DFT results

According to r²SCAN + Boltzmann transport with a constant relaxation time, RbAu3Ga2 [Pnma] (r²SCAN geometry, b < c < a setting) (remark: this method missed its lab check on Hall coefficients for a constant mean free path; so anisotropic that a polycrystal's value can lie far from the mean) has an ordinary Hall effect (OHE) coefficient in a weak a-axis magnetic field at 295 K (negative for electrons) of -5.72 ×10⁻¹⁰ m³/C, an ordinary RH (B ∥ b, B → 0, 295 K) of 21.4 ×10⁻¹⁰ m³/C, a low-field ordinary Hall coefficient RH at 295 K for B ∥ c of 5.18 ×10⁻¹⁰ m³/C and a low-field ordinary Hall constant at 295 K, averaged over field directions (positive if hole-like) of 6.94 ×10⁻¹⁰ m³/C.
According to r²SCAN + Boltzmann transport with a constant mean free path, LaRhAs [I41md] (DFT-r2SCAN optimised crystal structure) (remark: this method missed its lab check; a component's sign depends on the scattering that is assumed) has an ordinary Hall effect (OHE) coefficient in a weak a-axis magnetic field at 295 K (negative for electrons) of 4.38 ×10⁻¹⁰ m³/C, a low-field ordinary Hall coefficient RH at 295 K for B ∥ c of 0.334 ×10⁻¹⁰ m³/C and a low-field ordinary Hall constant at 295 K, averaged over field directions (positive if hole-like) of 3.03 ×10⁻¹⁰ m³/C.
According to r²SCAN with spin–orbit coupling + Boltzmann transport with a constant relaxation time, SrPdSn3 [I4mm] (DFT-r2SCAN optimised crystal structure) (remark: the same calculation in r2SCAN missed its lab check on Hall coefficients for a constant mean free path; a component's sign depends on the scattering that is assumed) has an ordinary Hall effect (OHE) coefficient in a weak a-axis magnetic field at 295 K (negative for electrons) of 3.08 ×10⁻¹⁰ m³/C, a low-field ordinary Hall coefficient RH at 295 K for B ∥ c of 4.97 ×10⁻¹⁰ m³/C and a low-field ordinary Hall constant at 295 K, averaged over field directions (positive if hole-like) of 3.71 ×10⁻¹⁰ m³/C.
According to r²SCAN with spin–orbit coupling + Boltzmann transport with a constant relaxation time, LaOs2 [P63/mmc] (r2SCAN structure) (remark: the same calculation in r2SCAN missed its lab check on Hall coefficients for a constant mean free path; a component's sign depends on the scattering that is assumed) has an ordinary Hall effect (OHE) coefficient in a weak a-axis magnetic field at 295 K (negative for electrons) of -0.312 ×10⁻¹⁰ m³/C, a low-field ordinary Hall coefficient RH at 295 K for B ∥ c of -5.71 ×10⁻¹⁰ m³/C and a low-field ordinary Hall constant at 295 K, averaged over field directions (positive if hole-like) of -2.11 ×10⁻¹⁰ m³/C.
At the r²SCAN with spin–orbit coupling + Boltzmann transport with a constant mean free path level, CaNi2As2 [I4/mmm] (r2SCAN structure) (remark: the same calculation in r2SCAN missed its lab check) shows an ordinary Hall effect (OHE) coefficient in a weak a-axis magnetic field at 295 K (negative for electrons) of 1.66 ×10⁻¹⁰ m³/C, a low-field ordinary Hall coefficient RH at 295 K for B ∥ c of -0.345 ×10⁻¹⁰ m³/C and a low-field ordinary Hall constant at 295 K, averaged over field directions (positive if hole-like) of 0.994 ×10⁻¹⁰ m³/C.
At the LAK + Boltzmann transport with a constant relaxation time level, LiAu3Sn4 [P63mc] (r2SCAN structure) (remark: the same calculation in r2SCAN missed its lab check on Hall coefficients for a constant mean free path; so anisotropic that a polycrystal's value can lie far from the mean) shows an ordinary Hall effect (OHE) coefficient in a weak a-axis magnetic field at 295 K (negative for electrons) of 3.24 ×10⁻¹⁰ m³/C, a low-field ordinary Hall coefficient RH at 295 K for B ∥ c of 6.52 ×10⁻¹⁰ m³/C and a low-field ordinary Hall constant at 295 K, averaged over field directions (positive if hole-like) of 4.33 ×10⁻¹⁰ m³/C.
According to HSE06 + Boltzmann transport with a constant mean free path, LaAuBi2 [P4/nmm] (r2SCAN structure) (remark: the same calculation in r2SCAN missed its lab check; without dispersion, so weakly bound layers or chains may lie too far apart; may not be converged; so anisotropic that a polycrystal's value can lie far from the mean) has an ordinary Hall effect (OHE) coefficient in a weak a-axis magnetic field at 295 K (negative for electrons) of -0.803 ×10⁻¹⁰ m³/C, a low-field ordinary Hall coefficient RH at 295 K for B ∥ c of -0.113 ×10⁻¹⁰ m³/C and a low-field ordinary Hall constant at 295 K, averaged over field directions (positive if hole-like) of -0.573 ×10⁻¹⁰ m³/C.
At the PBEsol + Boltzmann transport with a constant relaxation time level, LaCoSi3 [I4mm] (r2SCAN structure) (remark: the same calculation in r2SCAN missed its lab check on Hall coefficients for a constant mean free path) shows an ordinary Hall effect (OHE) coefficient in a weak a-axis magnetic field at 295 K (negative for electrons) of 0.904 ×10⁻¹⁰ m³/C, a low-field ordinary Hall coefficient RH at 295 K for B ∥ c of 1.62 ×10⁻¹⁰ m³/C and a low-field ordinary Hall constant at 295 K, averaged over field directions (positive if hole-like) of 1.14 ×10⁻¹⁰ m³/C.
According to r²SCAN with spin–orbit coupling + Boltzmann transport with a constant mean free path, HfMoGe [Pnma] (r2SCAN-relaxed structure, b < a < c) (remark: the same calculation in r2SCAN missed its lab check; a component's sign depends on the scattering that is assumed) has an ordinary Hall effect (OHE) coefficient in a weak a-axis magnetic field at 295 K (negative for electrons) of 0.686 ×10⁻¹⁰ m³/C, an ordinary RH (B ∥ b, B → 0, 295 K) of -5.09 ×10⁻¹⁰ m³/C, a low-field ordinary Hall coefficient RH at 295 K for B ∥ c of 0.567 ×10⁻¹⁰ m³/C and a low-field ordinary Hall constant at 295 K, averaged over field directions (positive if hole-like) of -1.28 ×10⁻¹⁰ m³/C.
According to r²SCAN with spin–orbit coupling + Boltzmann transport with a constant mean free path, B2 LuZn [Pm-3m] (DFT-r2SCAN optimised crystal structure) (remark: the same calculation in r2SCAN missed its lab check; the mean Hall coefficient's sign depends on the scattering that is assumed) has an ordinary RH at 295 K (low-field limit, negative if electron-like) of 1.09 ×10⁻¹⁰ m³/C.
According to r²SCAN + Boltzmann transport with a constant relaxation time, PdAsSe [P213] (DFT-r2SCAN optimised crystal structure) (remark: this method missed its lab check on Hall coefficients for a constant mean free path; the mean Hall coefficient's sign depends on the scattering that is assumed) has an ordinary RH at 295 K (low-field limit, negative if electron-like) of -2.71 ×10⁻¹⁰ m³/C.
At the RPBE + Boltzmann transport with electron-phonon scattering level, L21 MgNi2Sn (remark: the same calculation in r2SCAN missed its lab check on Hall coefficients for a constant mean free path) shows an ordinary RH at 295 K (low-field limit, negative if electron-like) of 0.410 ×10⁻¹⁰ m³/C and a Hall mobility limited by electron-phonon scattering at T = 295 K of 4.2 cm2/V·s.